Simulation summary

crystal	space group	case	functional	remark	computed gap at face [eV]
NaNdO2	I41/amd	(100) surface, ending in NaNdO2 over NaNdO2	r²SCAN	4f levels left out	3.34
SeSr$_4$Te$_3$	P2/c	(010) surface, outermost layer Sr$_2$Te$_2$, subsurface Sr$_2$TeSe	r²SCAN+rVV10	-	1.63
O$_3$SrV	P2$_1$/m	(001) surface, outermost layer O, subsurface Sr	r²SCAN+U	-	1.01
Ba2OTe	P4/nmm	(101) surface, ending in Te over Ba	r²SCAN+rVV10	-	1.25
wurtzite-stannite copper cadmium germanium sulfide	Pmn2$_1$	(010) surface, outermost layer 2 S, subsurface 2 Cu	r²SCAN	-	0.81
Ba$_2$Cl$_7$Gd	P2$_1$/c	(001) surface, outermost layer Cl, subsurface Ba, Cl and Cl	r²SCAN+rVV10	-	3.52
chalcopyrite-type zinc tin antimonide	-	(001) surface, outermost layer a half-occupied layer of Sb, subsurface ZnSn	r²SCAN+rVV10	-	0.25
vanadium monoselenide (VSe)	P6$_3$/mmc	(10$\bar{1}$0) surface, outermost layer Se, subsurface 2 V	r²SCAN	-	0.99
CdMg$_2$Se$_2$Te	Cmc2$_1$	(310) surface, outermost layer MgCdTeSe, subsurface MgSe	r²SCAN+rVV10	-	2.27
mercury tungstate (HgWO$_4$)	C2/c	(001) surface, outermost layer a half-occupied layer of Hg, subsurface 2 O	r²SCAN	-	2.72
Cd$_4$MgS$_5$	I$\bar{4}$	(210) surface, outermost layer Cd4MgS5, subsurface Cd4MgS5	r²SCAN+rVV10	-	1.98
Ag2TeO4	C2/c	(001) surface, ending in half a plane of Ag over O	r²SCAN	-	0.27
C6H3Li2N3O7	P21	(10-1) surface, ending in H (out of LiH) over H (out of NH), CO (out of LiCO2N), CH, half a plane of O, LiON (out of LiCO2N), C, O, N (out of NH), CON, Li (out of LiH) and O	r²SCAN+rVV10	-	2.23
samarium(III) bromide (SmBr$_3$)	Cmcm	(001) surface, outermost layer Br, subsurface SmBr	r²SCAN+rVV10	4f levels left out	3.03
CrI$_3$Rb	C2/c	(100) surface, outermost layer I, subsurface Rb	r²SCAN+U+rVV10	-	1.04
thulium phosphate (TmPO$_4$)	I4$_1$/amd	(101) surface, outermost layer Tm, subsurface 2 O	r²SCAN	4f levels left out	4.57
sodium tetrasulfide (NaS$_2$)	I$\bar{4}$2d	(110) surface, outermost layer S, subsurface 2 S	r²SCAN	-	1.86
antifluorite potassium hexachloroplatinate	Fm$\bar{3}$m	(111) surface, outermost layer KCl$_3$, subsurface Pt	r²SCAN+rVV10	-	1.95
Ca$_2$O$_5$W	C2	(20$\bar{1}$) surface, outermost layer Ca, subsurface O	r²SCAN	-	3.63
barium trimolybdate (BaMo$_3$O$_{10}$)	P2$_1$/c	(001) surface, outermost layer O, subsurface O and Ba	r²SCAN	-	2.75
B$_4$DyMo	Pbam	(100) surface, outermost layer B (out of DyMoB), subsurface B, DyMoB (out of DyMoB$_2$) and B	r²SCAN	4f levels left out	0.00
CaMg2As2	P-3m1	(0001) surface, ending in Mg over As	r²SCAN	-	1.67
Mg2GaPN4	Pmn21	(230) surface, ending in MgGa (out of Mg4Ga2P2N4) over N, N, Mg3GaP2N4 (out of Mg4Ga2P2N4) and N	r²SCAN	-	2.58
CaNb2O4	Pbcm	(102) surface, ending in 2 Nb over Ca	r²SCAN	-	0.18
Ag$_2$O$_7$P$_2$	C2/m	(11$\bar{1}$) surface, outermost layer O, subsurface O	r²SCAN	-	0.51
vanadium pentoxide (V$_2$O$_5$)	Pnma	(011) surface, outermost layer O, subsurface V	r²SCAN+rVV10	-	2.90
ScAl2F9	P-3m1	(0001) surface, ending in half a plane of F over Al	r²SCAN	-	5.68
B$_2$Ba$_2$ClGdO$_6$	P2$_1$/m	(101) surface, outermost layer Cl, subsurface 2 O	r²SCAN	-	4.36
rocksalt calcium sulfide	-	(110) surface, outermost layer a half-occupied layer of CaS, subsurface CaS	r²SCAN	-	2.80
HfZrO4	I41/a	(001) surface, ending in 2 O over HfZr	r²SCAN	-	4.19
GeAs4S8	F-43m	(100) surface, ending in As2S4 over Ge	r²SCAN	-	1.03
LiSrSb	Pnma	(101) surface, ending in Sb over 2 Sr	r²SCAN+rVV10	-	1.00